Calculated properties

Compound  Space group  System  Functional  Remark  Result
Ba6RhSb2  P31m, No. 157  -  HSE12s  -  DOS near E_F (about ±0.4 eV) 0.739 states/eV per atom
orthorhombic LaYO3  -  arsenic on the oxygen site (AsO) (4-fold site), 1 in 24  PBEsol  -  total spin magnetic moment of the cell 1 μ_B; maximum site-projected spin moment 0.432 μ_B
CsTcCl6  R-3m, No. 166  neutral technetium vacancy (VTc), 32-atom cell  rMS-RPBEl  -  DOS near E_F (about ±0.4 eV) 1.164 states/eV per atom
SrCuGe (11-20)  P6_3/mmc, No. 194  8.3 Å film  HSE06  -  WF 3.5 eV
WTiSn2S8  C2/m, No. 12  neutral antisite sulfur on the tin sublattice (SSn), 24-atom cell, from the pure elements  r²SCAN+SOC  doubtful: it includes the strain energy of another functional's geometry  formation energy E_f 2.6 eV
Mg4HgSeTe4  Imm2, No. 44  -  r2SCAN  -  formation energy per atom -0.9 eV atom⁻¹
ordered Mg0.5Zn0.5S  Pmn2_1, No. 31  aluminum on the zinc site (AlZn), 1 in 16  r2SCAN  -  a-axis length 3.945 Å; cell parameter along the b axis 6.792 Å; lattice parameter c 6.324 Å; mean dopant-site bond length (CN = 4) 2.298 Å; change in average atomic volume 0.403 %
Al2CO (110)  I-42d, No. 122  6.2 Å film  PBEsol  -  EA 4.0 eV
Mo3PdSe8  R-3, No. 148  -  SevenNet-l3i5 (machine-learned potential)  -  v_t (polycrystal) 2.178 km s⁻¹; θ_D from elastic constants 268.4 K
Mg2La3Ag  P4/mmm, No. 123  -  SG4  -  volume 29 Å³ per atom
Ni3Au2In2  R-3m, No. 166  -  r²SCAN+rVV10  -  DOS near E_F (about ±0.2 eV) 0.545 states/eV per atom
CoSi  P21/c  -  BEEF-vdW  -  DOS near E_F (about ±0.4 eV) 0.246 states/eV per atom
ZrFeP  Pnma, No. 62  -  PBEsol+DMFT  -  calculated band gap 0.0 eV
V6Pd3Ni2Ag  C2/m, No. 12  -  r2SCAN  -  ρ_calc 8.835 g cm⁻³; average distance from each atom to its closest neighbor 2.560 Å; a-axis length 9.423 Å; cell parameter along the b axis 5.218 Å; lattice parameter c 6.509 Å; cell angle beta (conventional cell) 93.07 degrees
Sc3Pd2Cu  P4/mmm  -  SevenNet-l3i5 (machine-learned potential)  -  formation energy per atom -0.7 eV atom⁻¹
Sn2HfF8  -  lead on the tin site (PbSn) in a sheet, 1 in 8  r2SCAN  doubtful  EA 1.4 eV
Cs2KRbHg2Te2  P4_222, No. 93  -  r2SCAN  -  directionally averaged hole effective mass (harmonic mean) 0.818 m0; alloy formation enthalpy from the P4222 parent compounds CsRbHgTe and CsKHgTe 7.525 meV atom⁻¹
Zr4Al  I4/m, No. 87  -  PBEsol  -  formation energy per atom -0.2 eV atom⁻¹
ThCuPO (100)  P4/nmm, No. 129  3.9 Å film  r2SCAN  -  average distance from each atom to its closest neighbor 2.289 Å; slab thickness between the outermost nuclei 2.462 Å; shortest interatomic distance 2.285 Å
Ti2Ta2NbRu5  P4/mmm  -  HISS  -  calculated band gap 0.0 eV
MnTa2S6  C2/m, No. 12  freestanding sheet, 2 layers  rVV10  -  average distance from each atom to its closest neighbor 2.397 Å; vertical distance between the top and bottom atoms 9.081 Å; avg. interlayer spacing 6.002 Å
WTiO4 (001)  P2_1, No. 4  5.1 Å film  r2SCAN  -  E_surf 1.5 J/m^2
SrPdSb  P6_3/mmc, No. 194  bismuth on the antimony site (BiSb), 1 in 8  r2SCAN  -  a-axis length 4.553 Å; lattice parameter c 9.208 Å; mean dopant-site bond length (CN = 3) 2.701 Å; change in average atomic volume 0.692 %
Au4Ag5InSn2  P3m1, No. 156  neutral antisite tin on the indium sublattice (SnIn), 48-atom cell, from the pure elements  PET-OMAD-S (machine-learned potential)  -  formation energy E_f 0.2 eV
Cu2CdSnTe4  I-42m  Pb substituting for Cd, 1 in 4  r2SCAN  -  total spin magnetic moment of the cell 0.000 μ_B; maximum site-projected spin moment 0.000 μ_B
Ti2TaRu4Al  P4/mmm  Fe substituting for Ru, 1 in 16  HSE06  -  ΔE_sub 2.1 eV
AgHS  Aem2  P substituting for S, 1 in 8  TASK  doubtful  total spin magnetic moment of the cell 0.329 μ_B; maximum site-projected spin moment 0.089 μ_B
Bi3SbSi6S18  P3, No. 143  -  HSE06  -  calculated band gap 2.9 eV
scheelite-type ScVO4 (001)  -  13.2 Å film  vdW-DF-cx  -  EA 5.4 eV
Ca2CuAl3  P63/mmc  (10-10) surface, 9.7 Å film  r2SCAN  -  WF 2.9 eV
PtTa2S4Se2  C2/m, No. 12  freestanding sheet, 1 layer  r²SCAN+D3(BJ)  -  WF 5.3 eV
Pb2GeTeSe2  C2/m, No. 12  -  r2SCAN  -  volume 29 Å³ per atom